Relaxed structures from a DFT study of an O vacancy near the interface of HfO2 on In-terminated InP(001)

They can include metastable forms and reference structures, such as a clean host or a free molecule. Learned potentials proposed many of the starting structures, and made any amorphous part.

A periodic cell (H2Hf40In48O90P40, charge +1, net moment 1 μB), relaxed in HSE06:
220
Lattice="11.8136 0 0 0 11.8136 0 -0.8021 0.7051 27.9106" pbc="T T T"
H 9.485 10.495 0.13
O 1.328 1.627 0.216
In 9.113 5.613 0.217
In 11.71 8.816 0.234
In 5.276 9.332 0.298
In 8.716 0.161 0.644
In 11.546 3.122 0.808
In 2.72 0.154 1.161
P 7.156 4.494 1.535
P 4.018 7.562 1.618
P 1.337 4.842 1.684
P 10.057 7.508 1.651
P 6.927 10.556 1.826
P 4.313 1.916 1.876
P 1.042 10.366 1.988
P 10.008 1.684 2.156
In 5.633 6.069 2.998
In 8.482 8.999 3.128
In 11.558 6.091 3.223
In 2.647 3.34 3.254
In 2.654 8.92 3.331
In 5.589 0.224 3.37
In 8.432 3.209 3.375
In 11.492 0.132 3.48
P 7.039 7.51 4.615
P 1.242 1.71 4.718
P 4.202 4.722 4.694
P 10.015 4.67 4.73
P 9.938 10.416 4.74
P 7.047 1.678 4.844
P 1.14 7.533 4.798
P 4.077 10.513 4.755
In 2.625 0.197 6.235
In 11.491 3.138 6.167
In 5.558 3.198 6.229
In 2.678 6.097 6.217
In 8.511 6.111 6.19
In 5.601 9.007 6.15
In 11.47 9.03 6.231
In 8.55 11.961 6.227
P 1.149 4.625 7.639
P 10.045 1.632 7.669
P 4.089 1.704 7.679
P 7.048 4.646 7.708
P 4.12 7.59 7.694
P 9.991 7.559 7.679
P 1.126 10.535 7.691
P 7.073 10.466 7.659
In 8.549 3.122 9.108
In 2.591 3.171 9.135
In 11.491 6.095 9.124
In 5.591 11.993 9.05
In 5.565 6.114 9.196
In 2.603 9.047 9.151
In 8.551 9.022 9.171
In 11.482 11.983 9.209
P 7.066 1.61 10.55
P 4.116 10.562 10.544
P 1.137 1.716 10.638
P 10.022 4.605 10.572
P 3.995 4.678 10.646
P 1.111 7.579 10.638
P 7.078 7.571 10.659
P 10.063 10.425 10.689
In 5.513 3.098 11.907
In 5.58 9.114 12.025
In 8.518 11.911 12.026
In 2.655 12.032 12.001
In -0.276 3.265 12.111
In 8.569 6.04 12.081
In 2.491 6.13 12.204
In -0.333 8.924 12.279
P 9.978 1.682 13.389
P 6.963 4.54 13.37
P 4.148 1.653 13.533
P 4.082 7.72 13.511
P 1.297 10.544 13.522
P 7.013 10.544 13.589
P 9.976 7.364 13.72
P 0.936 4.776 13.77
In 2.805 3.395 14.695
In 5.593 6.131 14.729
In 11.342 11.896 14.678
In 8.288 2.929 14.753
In 8.417 8.945 14.957
In 5.75 0.382 15.065
In 2.983 9.404 15.061
O 10.173 10.227 15.19
O 3.972 5.038 15.552
O 9.474 4.308 15.791
In 10.975 6.047 15.757
O 7.06 7.195 15.815
O 7.111 1.683 15.948
O 4.444 10.684 15.992
H 2.232 8.805 16.516
O -0.384 7.976 16.728
O -0.191 11.877 16.74
O 2.466 3.001 16.775
O 0.966 5.704 17.119
Hf 10.74 9.895 17.053
O 8.622 9.122 17.177
Hf 3.019 5.042 17.334
O 5.061 1.179 17.585
Hf 9.142 3.965 17.72
O 10.23 5.754 17.827
Hf 7.218 7.531 17.772
O 6.818 11.291 17.789
O 9.063 1.919 17.856
O -0.412 3.015 17.875
O 3.132 6.996 17.884
Hf 4.836 10.871 17.923
O 7.192 3.822 18.013
O 5.744 8.828 18.11
Hf 7.069 1.572 18.185
Hf 3.414 2.029 18.25
Hf 1.073 7.611 18.15
O 4.41 3.908 18.262
O 0.65 9.593 18.295
Hf 10.931 1.108 18.363
O 9.826 11.146 18.375
O 2.961 11.806 18.425
O 5.835 6.375 18.709
Hf 0.053 4.675 18.83
O 2.046 4.678 19.147
Hf 8.12 10.287 19.052
Hf 4.33 7.687 19.415
O 8.445 7.84 19.379
O 4.022 9.784 19.533
O 9.876 4.268 19.636
Hf 5.862 4.502 19.568
O 0.484 11.945 19.601
Hf 1.89 10.469 19.676
O -0.157 6.8 19.758
O 6.192 2.517 19.871
O 2.17 8.197 19.897
O 7.723 12.282 19.897
Hf 9.55 6.346 20.083
O 3.158 2.475 20.173
O 10.395 1.504 20.48
O 4.126 5.524 20.54
O 6.803 9.794 20.598
O 9.492 10.09 20.606
O 5.009 12.094 20.718
O 0.283 4.088 20.775
Hf 2.294 4.267 21.146
Hf 10.955 11.47 21.228
O 0.553 9.897 21.302
O 4.836 7.967 21.38
Hf 6.743 1.384 21.453
Hf 10.209 3.29 21.471
O 6.48 4.97 21.522
Hf 4.979 10.212 21.45
O 2.843 11.086 21.499
Hf 1.061 7.8 21.705
Hf 3.398 1.253 21.795
O 9.282 5.222 21.781
O 8.222 2.732 22.05
Hf 8.207 9.87 22.134
O 1.967 2.658 22.294
O 1.865 5.968 22.339
Hf 4.99 6.106 22.367
O 8.208 7.961 22.529
O 5.024 2.09 22.567
O 6.715 11.371 22.602
O 0.418 12.243 22.597
O 9.678 11.182 22.819
O -0.412 7.703 22.901
O 2.321 8.763 22.956
O 3.936 4.509 23.143
O -0.621 3.319 23.193
Hf 7.863 4.608 23.206
Hf 1.617 10.681 23.261
O 4.637 10.163 23.434
O 2.704 0.734 23.753
Hf 0.739 2.049 23.902
O 6.507 6.054 23.874
O 4.024 6.789 24.143
O 8.028 9.843 24.271
O -0.061 10.002 24.289
O 6.582 3.255 24.378
Hf 2.205 5.654 24.41
O 9.069 5.947 24.363
Hf 4.636 3 24.462
Hf 8.032 7.747 24.518
O 8.989 3.45 24.601
Hf 6.235 10.878 24.639
O 2.15 3.571 24.673
O 10.838 0.886 24.752
O 0.154 5.882 24.807
O 5.988 8.457 24.809
Hf 3.73 8.792 24.805
Hf 9.883 10.793 24.807
O 5.192 0.881 24.944
Hf -0.121 8.022 24.891
O 2.453 10.359 25.114
O 1.944 7.596 25.244
O 7.948 12.041 25.248
Hf 10.397 4.692 25.277
O 9.796 8.571 25.372
Hf 7.859 2.143 25.641
Hf 5.485 6.533 25.735
O -0.094 3.214 25.842
Hf 3.378 12.077 25.788
O 1.421 1.216 25.918
O 4.989 4.596 26.006
O 4.821 10.42 26.129
O 3.704 2.382 26.397
O 7.334 6.871 26.419
Hf -0.618 1.192 26.648
O 4.138 7.734 26.641
Hf 1.834 3.264 26.657
O 2.215 5.231 26.653
O 10.654 11.061 26.758
O 9.423 2.033 26.974
O 0.214 8.193 27.054
O 9.791 5.059 27.204
O 6.737 2.237 27.315
In 2.011 7.166 27.493
In 5.137 3.456 27.849
O 3.118 11.607 27.761

A periodic cell (H2Hf40In48O90P40), relaxed in HSE06:
220
Lattice="11.8136 0 0 0 11.8136 0 -0.8021 0.7051 27.9106" pbc="T T T"
O 1.329 1.623 0.218
In 9.127 5.602 0.191
In 11.707 8.826 0.241
In 5.276 9.334 0.281
H 9.568 10.487 0.255
In 8.76 0.185 0.628
In 11.559 3.141 0.777
In 2.722 0.156 1.153
P 7.164 4.495 1.525
P 10.06 7.496 1.647
P 4.03 7.567 1.619
P 1.347 4.848 1.686
P 6.944 10.568 1.791
P 4.318 1.917 1.872
P 1.052 10.367 1.996
P 10.033 1.71 2.155
In 5.649 6.073 2.991
In 8.488 9.007 3.105
In 2.655 3.341 3.249
In 11.564 6.089 3.221
In 5.605 0.221 3.349
In 2.667 8.923 3.331
In 8.441 3.219 3.368
In 11.504 0.142 3.475
P 7.054 7.518 4.61
P 1.256 1.712 4.722
P 4.215 4.723 4.689
P 10.024 4.672 4.735
P 9.947 10.418 4.729
P 7.06 1.674 4.833
P 1.151 7.533 4.796
P 4.096 10.516 4.752
In 2.644 0.199 6.234
In 11.505 3.14 6.171
In 5.573 3.196 6.221
In 2.691 6.098 6.216
In 8.525 6.119 6.19
In 5.616 9.008 6.151
In 11.48 9.032 6.224
In 8.562 11.959 6.222
P 1.166 4.626 7.642
P 10.059 1.628 7.667
P 4.109 1.705 7.679
P 7.065 4.642 7.702
P 4.135 7.589 7.694
P 10.006 7.563 7.682
P 1.141 10.535 7.684
P 7.089 10.465 7.661
In 8.565 3.118 9.111
In 2.614 3.175 9.14
In 11.506 6.096 9.131
In 5.611 11.994 9.059
In 5.582 6.108 9.195
In 2.616 9.049 9.153
In 8.566 9.024 9.183
In 11.498 11.979 9.211
P 4.131 10.563 10.545
P 7.088 1.607 10.559
P 1.156 1.715 10.63
P 10.039 4.598 10.574
P 1.125 7.583 10.639
P 4.023 4.674 10.652
P 7.096 7.556 10.659
P 10.079 10.429 10.696
In 5.542 3.095 11.93
In 5.594 9.103 12.021
In 2.675 12.044 12.01
In -0.251 3.258 12.115
In 8.584 6.023 12.097
In 8.543 11.916 12.052
In 2.515 6.138 12.204
In -0.324 8.922 12.295
P 10.005 1.691 13.418
P 6.991 4.523 13.407
P 4.173 1.654 13.548
P 4.1 7.723 13.516
P 1.311 10.55 13.51
P 7.044 10.508 13.578
P 9.994 7.346 13.724
P 0.966 4.776 13.756
In 2.848 3.43 14.707
In 5.612 6.135 14.749
In 11.351 11.872 14.7
In 8.327 2.923 14.824
In 8.414 8.899 14.988
In 2.985 9.406 15.069
In 5.777 12.145 15.057
O 10.181 10.194 15.177
O 3.992 5.074 15.575
In 10.995 6.031 15.778
O 7.069 7.195 15.832
O 7.181 1.577 15.929
O 9.451 4.365 15.864
O 4.47 10.672 15.995
H 2.208 8.899 16.518
O -0.389 7.949 16.726
O 2.515 3.048 16.756
O -0.221 11.845 16.755
O 0.948 5.653 17.114
Hf 10.718 9.879 17.059
O 8.627 9.06 17.166
Hf 3.058 5.077 17.38
O 5.057 1.173 17.615
O 6.984 3.704 17.801
Hf 8.905 4.156 17.779
Hf 7.204 7.429 17.819
O 6.814 11.273 17.774
O 9.08 2.08 17.909
O 10.27 5.759 17.899
O 3.041 7.063 17.864
Hf 4.834 10.869 17.937
O -0.045 2.825 17.965
Hf 7.093 1.553 18.164
Hf 3.39 2.027 18.239
Hf 0.997 7.556 18.213
O 5.798 8.835 18.213
O 4.37 3.894 18.327
O 0.612 9.552 18.315
O 9.744 11.137 18.326
Hf 10.894 1.105 18.385
O 2.934 11.795 18.418
O 5.616 6.352 18.514
Hf 0.055 4.561 18.801
Hf 8.08 10.212 19.027
O 2.03 4.809 19.188
Hf 4.271 7.684 19.42
O 8.432 7.886 19.397
Hf 5.949 4.552 19.486
O 3.989 9.789 19.532
O 9.899 4.155 19.583
O 0.429 11.89 19.605
Hf 1.864 10.451 19.669
O -0.194 6.837 19.831
O 6.261 2.565 19.864
O 2.146 8.195 19.929
O 7.704 12.272 19.893
Hf 9.492 6.301 19.987
O 3.091 2.473 20.16
O 10.38 1.485 20.506
O 4.123 5.596 20.535
O 6.784 9.812 20.62
O 9.471 10.108 20.598
O 4.994 12.109 20.704
O 0.286 4.071 20.782
Hf 2.297 4.292 21.15
Hf 10.939 11.457 21.239
O 0.536 9.888 21.329
Hf 6.745 1.393 21.422
O 4.838 7.996 21.38
Hf 4.959 10.217 21.442
Hf 10.216 3.288 21.464
O 6.481 5.002 21.497
O 2.822 11.09 21.493
O 9.273 5.2 21.718
Hf 0.994 7.789 21.702
Hf 3.376 1.26 21.775
O 8.222 2.732 22.06
Hf 8.192 9.882 22.128
O 1.963 2.675 22.31
Hf 4.995 6.129 22.341
O 1.826 5.972 22.354
O 4.999 2.1 22.55
O 8.178 7.973 22.527
O 6.707 11.387 22.615
O 0.414 12.251 22.604
O 9.666 11.181 22.833
O -0.45 7.711 22.937
O 2.293 8.755 22.966
O 3.92 4.527 23.116
O -0.633 3.354 23.226
Hf 7.853 4.611 23.169
Hf 1.611 10.675 23.256
O 4.619 10.171 23.429
O 2.706 0.74 23.751
Hf 0.738 2.054 23.898
O 6.506 6.056 23.868
O 4.02 6.796 24.133
O 9.073 5.943 24.321
O 8.026 9.842 24.276
O -0.068 10.011 24.303
Hf 4.615 3.002 24.427
O 6.558 3.263 24.357
Hf 2.205 5.664 24.398
Hf 8.032 7.745 24.503
O 8.959 3.447 24.601
Hf 6.232 10.876 24.628
O 2.15 3.584 24.677
O 10.824 0.895 24.751
O 0.16 5.889 24.814
O 5.983 8.465 24.802
Hf 3.721 8.796 24.791
Hf 9.874 10.791 24.812
O 5.196 0.89 24.941
Hf -0.121 8.032 24.906
O 2.446 10.362 25.114
Hf 10.404 4.678 25.22
O 1.945 7.596 25.259
O 7.937 12.03 25.275
O 9.791 8.568 25.388
Hf 7.825 2.143 25.622
Hf 5.483 6.537 25.718
Hf 3.377 12.081 25.774
O 1.414 1.221 25.907
O -0.1 3.219 25.859
O 4.977 4.605 25.997
O 4.814 10.427 26.121
O 3.7 2.384 26.393
O 7.333 6.865 26.408
Hf -0.626 1.196 26.64
O 4.142 7.741 26.639
Hf 1.834 3.27 26.655
O 2.213 5.229 26.676
O 10.661 11.065 26.761
O 9.398 2.01 26.971
O 0.221 8.203 27.073
O 9.798 5.053 27.172
O 6.737 2.249 27.316
In 2.024 7.173 27.487
In 5.128 3.462 27.828
O 3.114 11.609 27.753

A periodic cell (H4Hf80In96O181P80, charge +2), relaxed in HSE06:
441
Lattice="11.8136 11.8136 0 -11.8136 11.8136 0 -0.8021 0.7051 27.9106" pbc="T T T"
H -2.353 10.568 0.042
In -5.837 14.561 0.023
In -6.651 9.093 0.093
In 2.382 17.991 0.148
In -2.756 5.68 0.188
In -0.098 8.819 0.248
O -10.364 13.196 0.199
O 1.354 13.448 0.199
In -2.706 17.414 0.205
In 5.26 9.329 0.274
In -0.292 20.829 0.423
In -0.236 3.189 0.55
In 8.851 12.019 0.641
H 9.91 10.486 0.69
In -0.466 14.752 0.653
In -3.274 11.845 0.761
In -9.016 11.857 1.139
In 2.734 11.982 1.155
P 7.148 16.33 1.526
P 1.382 4.803 1.608
P 4.031 7.568 1.616
P -4.624 16.303 1.58
P -1.753 7.506 1.654
P 7.006 10.564 1.697
P -1.803 19.266 1.706
P 3.965 19.301 1.68
P -5.031 10.338 1.779
P 4.319 13.758 1.84
P 1.086 16.447 1.799
P -7.445 13.64 1.88
P 1.061 10.371 1.984
P -1.681 1.792 2.082
P 1.103 22.162 2.096
P -1.91 13.404 2.193
In 5.643 6.076 3.01
In 5.617 17.832 3.031
In -3.363 8.933 3.133
In 8.472 9.015 3.122
In 2.676 3.289 3.198
In -0.224 6.055 3.17
In 2.674 8.922 3.329
In 5.655 12.044 3.276
In 8.483 15.039 3.322
In 2.637 15.075 3.285
In -0.354 17.881 3.319
In -6.212 11.927 3.369
In -3.407 14.983 3.425
In 2.652 20.666 3.412
In -0.349 11.902 3.477
In 11.524 11.999 3.452
P -4.791 7.46 4.643
P 7.04 7.524 4.62
P 1.273 1.719 4.728
P -1.769 4.669 4.714
P 4.201 4.689 4.664
P -1.902 10.366 4.735
P 9.953 10.449 4.7
P 4.128 10.532 4.699
P 1.21 13.475 4.729
P 4.167 16.495 4.706
P 1.153 7.507 4.763
P -7.74 10.464 4.797
P 7.086 13.494 4.784
P -1.844 16.43 4.8
P 1.109 19.293 4.845
P -4.79 13.414 4.853
In 5.599 9.014 6.148
In -0.306 3.139 6.169
In -3.29 6.074 6.195
In 2.681 6.07 6.196
In -6.212 8.964 6.187
In -0.348 8.983 6.211
In -3.27 11.91 6.242
In -9.19 11.993 6.247
In 2.646 11.979 6.212
In 8.555 11.96 6.209
In -0.33 14.909 6.203
In -6.277 14.964 6.214
In 5.572 14.973 6.205
In -3.336 17.919 6.217
In -0.368 20.852 6.223
In 2.661 17.865 6.257
P 7.078 10.467 7.649
P 1.161 4.616 7.651
P -1.819 7.525 7.682
P 4.113 7.576 7.669
P -4.745 10.428 7.689
P 1.132 10.501 7.656
P -1.778 13.396 7.681
P 10.047 13.442 7.659
P -7.731 13.491 7.696
P 4.095 13.494 7.663
P -4.791 16.419 7.697
P 1.137 16.396 7.669
P 7.048 16.423 7.702
P -1.833 19.368 7.676
P 4.108 19.366 7.715
P 1.116 22.332 7.692
In -0.322 6.073 9.141
In 2.596 9.023 9.14
In -6.232 11.966 9.073
In 5.591 11.98 9.053
In -3.277 14.902 9.101
In 2.604 14.95 9.148
In 8.545 14.908 9.121
In -0.338 17.894 9.126
In 2.595 3.155 9.154
In 5.544 6.088 9.175
In -3.261 8.975 9.186
In -0.314 11.942 9.202
In 11.473 11.975 9.206
In 5.568 17.89 9.205
In -3.276 20.823 9.172
In 2.591 20.84 9.161
P 4.106 10.542 10.529
P 1.126 1.702 10.643
P -1.8 4.584 10.586
P 1.113 7.563 10.644
P -7.712 10.534 10.567
P -4.753 13.403 10.559
P 7.054 13.406 10.567
P 1.14 13.496 10.637
P -1.808 16.393 10.559
P -4.755 19.347 10.63
P 1.101 19.368 10.643
P 4.004 4.661 10.66
P -4.739 7.53 10.678
P -1.731 10.378 10.677
P 3.996 16.468 10.658
P -1.762 22.231 10.677
In -6.274 14.913 11.936
In 5.511 14.899 11.94
In -6.243 9.076 12.043
In 5.566 9.078 11.996
In -3.285 11.865 11.993
In 8.504 11.881 12.039
In -9.184 12.013 12.016
In 2.662 12.01 12.013
In -0.282 3.245 12.127
In -3.255 6.001 12.117
In -0.278 15.062 12.096
In -3.278 17.814 12.066
In 2.493 6.115 12.21
In 2.491 17.925 12.213
In -0.326 8.903 12.299
In -0.365 20.714 12.262
P -1.831 13.451 13.338
P 9.953 13.488 13.388
P -4.828 16.326 13.445
P 6.955 16.329 13.426
P -7.738 7.69 13.548
P 4.086 7.696 13.505
P -10.561 10.517 13.522
P 1.306 10.519 13.534
P -7.677 13.468 13.527
P -4.768 10.503 13.577
P 7.014 10.46 13.565
P 4.134 13.455 13.552
P -1.831 7.337 13.737
P -1.897 19.178 13.675
P 0.929 4.771 13.779
P 0.931 16.569 13.767
In -0.452 11.903 14.668
In -8.99 15.237 14.702
In 2.789 15.192 14.743
In -0.561 23.646 14.662
In -3.448 14.688 14.783
In 8.281 14.703 14.811
In 5.583 17.918 14.801
In -6.205 17.968 14.773
In -3.389 8.906 14.991
In -8.844 9.414 15.047
In 5.76 12.121 15.002
In -6.038 12.188 14.991
In -3.497 20.652 15.039
In 2.991 9.372 15.066
O -1.61 10.223 15.172
O -1.772 22.018 15.2
O 3.973 5.072 15.572
O 3.945 16.829 15.592
In -0.874 17.854 15.655
O -2.367 4.304 15.843
In -0.824 6.05 15.786
O -2.115 15.898 15.802
O -4.739 7.16 15.87
O -7.319 10.676 15.929
O 7.177 13.323 15.909
O -4.781 18.999 15.908
O 4.427 10.684 15.961
O -4.687 13.464 15.97
H 2.257 8.762 16.523
O -0.303 19.811 16.561
H 2.324 20.828 16.613
O -0.233 11.975 16.735
O -0.287 23.645 16.719
O -0.394 7.979 16.754
O -9.281 14.838 16.766
O 2.446 14.814 16.829
Hf -1.08 9.917 17.041
Hf -1.135 21.668 17.044
O 0.986 5.714 17.14
O -3.158 9.068 17.15
O 0.84 17.474 17.174
O -3.122 20.729 17.243
Hf 3.047 5.071 17.368
Hf 3.022 16.837 17.396
O -2.245 17.906 17.364
O -6.717 12.944 17.623
O 5.084 12.964 17.628
Hf -2.873 4.066 17.748
O 6.855 11.237 17.747
O 7.002 15.424 17.729
O -1.548 5.731 17.848
Hf -4.606 7.403 17.841
O -4.973 11.181 17.781
Hf -2.529 15.881 17.766
Hf -4.083 18.707 17.811
O 3.049 18.837 17.8
O -0.158 2.866 17.909
Hf -6.975 10.829 17.866
Hf 4.856 10.832 17.895
O 9.077 13.832 17.885
O -2.832 13.857 17.892
O 3.164 7.007 17.967
Hf 1.067 19.461 18.022
O 5.757 8.938 18.148
O -0.518 14.968 18.062
Hf 1.044 7.62 18.202
O -6.017 8.803 18.183
Hf -4.695 13.162 18.167
Hf 7.099 13.308 18.155
Hf -8.376 13.836 18.229
O -4.378 16.54 18.161
Hf -0.934 1.086 18.33
O 0.634 9.631 18.265
O -2.061 11.199 18.305
O -8.873 11.809 18.333
Hf 3.432 13.821 18.275
O -7.334 15.74 18.264
O 4.395 15.704 18.313
O 0.579 21.42 18.286
O -6.263 6.343 18.438
O 9.716 11.077 18.381
O 2.929 11.811 18.415
Hf -0.93 12.982 18.366
Hf 0.049 4.579 18.785
O -3.929 5.607 18.893
O -5.893 18.297 18.911
Hf 8.01 10.037 18.951
Hf -3.65 10.142 19.04
Hf 0.093 16.657 19.033
O 2.045 4.669 19.152
O 2.078 16.553 19.234
Hf 4.48 7.838 19.313
Hf -7.539 7.679 19.367
O -3.294 7.983 19.385
Hf 6.009 16.368 19.412
O -7.802 9.818 19.482
O -3.373 19.504 19.533
O -1.907 4.173 19.587
O 3.991 9.87 19.571
Hf -9.94 10.507 19.595
O -11.379 11.937 19.567
O 0.417 11.98 19.584
Hf -5.958 16.385 19.626
O -0.015 18.672 19.596
Hf 1.859 10.495 19.667
O -5.368 14.415 19.697
O -1.904 16.49 19.686
O -0.181 6.828 19.789
O 2.192 20.06 19.846
O 2.102 8.302 19.901
O -4.08 12.215 19.912
O 7.677 12.218 19.929
O 6.283 14.383 19.854
Hf -2.293 6.315 19.997
O -8.669 14.258 20.143
O 3.122 14.296 20.192
O -1.467 1.481 20.485
O -1.445 13.406 20.491
O 4.114 17.475 20.515
O 6.731 9.731 20.612
O -4.992 9.808 20.61
O -2.279 10.157 20.6
O -2.369 21.755 20.576
O 4.124 5.254 20.69
O -6.784 12.154 20.676
O 0.252 4.078 20.783
O 4.991 12.129 20.751
O 0.336 15.923 20.878
Hf 2.257 4.254 21.129
Hf -2.286 18.716 21.067
Hf -0.934 23.23 21.123
Hf -0.858 11.55 21.247
Hf 2.402 16.136 21.217
O 0.546 21.707 21.24
O -6.966 8.036 21.33
O 0.536 9.966 21.345
O 4.774 7.906 21.367
Hf -6.83 10.228 21.377
O -8.986 11.115 21.425
Hf -5.032 13.235 21.392
Hf 6.746 13.204 21.405
Hf -1.585 15.22 21.447
Hf -1.624 3.283 21.461
Hf 4.924 10.238 21.457
O 2.818 11.117 21.518
O 6.478 16.843 21.466
Hf 1.062 19.623 21.515
O -5.325 16.799 21.601
O -2.541 5.214 21.716
Hf 1.067 7.832 21.703
Hf -8.369 13.081 21.777
Hf 3.39 13.083 21.797
O -2.536 16.982 22.021
Hf -3.583 9.929 22.114
Hf 8.149 9.904 22.079
O -3.597 14.566 22.061
O 8.204 14.561 22.078
O -0.783 19.397 22.09
O 1.903 5.985 22.326
O -9.845 14.453 22.274
Hf 5.016 18.002 22.307
O 2.015 14.53 22.366
O 1.793 17.841 22.367
Hf -6.898 17.897 22.399
O -3.502 19.686 22.422
O -3.574 8.014 22.493
O -11.476 12.182 22.519
O -6.744 13.982 22.529
O -5.085 11.433 22.583
O 6.686 11.36 22.604
O 0.436 12.326 22.624
O 5.003 13.935 22.574
O 9.611 11.206 22.746
O -2.132 11.249 22.829
O -0.4 7.725 22.91
O 2.23 20.541 22.903
O 2.303 8.799 22.984
O 3.92 16.391 23.011
Hf -10.232 10.647 23.141
Hf -4.004 4.612 23.171
O -0.631 15.221 23.219
O -0.716 3.314 23.277
Hf 1.603 10.72 23.278
Hf -4.026 16.344 23.291
O -7.226 10.207 23.351
O 4.6 10.162 23.443
O -7.917 16.307 23.405
O -9.16 12.517 23.674
O -5.324 6.105 23.843
O 2.762 12.592 23.779
Hf -11.111 13.781 23.789
Hf 0.748 13.945 23.905
O -5.354 17.864 23.917
O 3.998 18.662 24.127
O 4.003 6.817 24.172
O 8.042 9.766 24.16
O -3.771 9.889 24.241
O -0.135 21.683 24.176
O -2.793 5.944 24.296
O -0.077 10.041 24.298
Hf 2.143 5.655 24.431
Hf 4.537 14.891 24.378
O 6.477 15.157 24.361
Hf 2.154 17.636 24.428
O -2.83 17.75 24.417
Hf -3.787 7.785 24.464
Hf -7.087 14.787 24.519
O -5.16 14.998 24.499
Hf 6.237 10.813 24.624
Hf -5.59 10.895 24.567
O -2.785 15.252 24.646
Hf -3.809 19.527 24.579
O -2.95 3.422 24.68
O 1.727 3.633 24.67
O -5.811 8.538 24.688
O 10.791 12.694 24.725
O 2.185 15.537 24.69
O 0.055 17.962 24.738
Hf -1.963 22.605 24.736
O 0.087 5.914 24.831
O 6.005 8.489 24.812
Hf 3.683 8.811 24.818
Hf -8.104 8.856 24.77
Hf -1.942 10.818 24.807
O -1.009 12.752 24.77
Hf -0.139 8.043 24.895
O -6.682 12.692 24.878
O -9.455 10.375 25.036
O 5.311 12.706 24.984
O 2.436 10.404 25.132
Hf -1.495 4.695 25.213
Hf -1.392 16.544 25.201
O 1.913 7.607 25.259
O 7.944 11.916 25.259
O -3.871 12.057 25.291
O 1.961 19.499 25.303
Hf -0.043 19.969 25.287
O -2.036 8.592 25.361
O -2.06 20.338 25.403
Hf 7.666 13.875 25.571
Hf -6.339 6.619 25.703
Hf -8.492 12.083 25.699
Hf 3.438 12.111 25.77
O -10.515 13.107 25.754
Hf -3.832 13.945 25.761
O -0.052 15.1 25.822
Hf -6.379 18.331 25.754
O 1.434 13.086 25.876
O -7.057 10.462 25.997
O 4.875 16.527 26.001
O 4.802 10.419 26.113
O -6.724 16.385 26.126
O -0.358 3.364 26.34
O -8.2 14.203 26.287
O 3.708 14.231 26.341
O -4.503 6.959 26.378
O -4.518 18.74 26.44
Hf -0.668 1.156 26.64
Hf 1.75 3.254 26.628
O 2.28 5.216 26.608
O -7.527 7.944 26.632
Hf -0.538 12.973 26.636
O 4.123 7.757 26.651
Hf 1.845 15.131 26.663
O 2.027 17.128 26.738
O -1.101 22.8 26.669
O -1.151 11.067 26.766
O 9.261 13.588 26.925
O -2.154 5.164 27.134
O 0.207 8.199 27.068
O -2.241 13.948 27.066
O -2.025 16.899 27.141
O 6.71 14.087 27.309
O 0.132 20.065 27.279
O -5.056 14.01 27.367
In 1.986 7.136 27.511
O -8.747 11.501 27.646
O 3.133 11.644 27.742
In 5.139 15.341 27.795
